Q: What does r2SCAN+rVV10 give for monoclinic Pd2 Te3 Zr1 (P2₁/m)?
A: The ΔH_f is -0.67 eV atom⁻¹.

Q: What does HSE give for Sm on Ag's site in AgIn2PSe2 (I-4m2) (remark: further charges may be stable; 4f levels left out)?
A: The (2+/1+) double donor level above the valence band is 0.82 eV, the (2+/1+) double donor level below the conduction band is 0.04 eV, the (1+/0) donor level above the valence band is 0.85 eV and the donor ionization energy (1+/0) is 0.01 eV.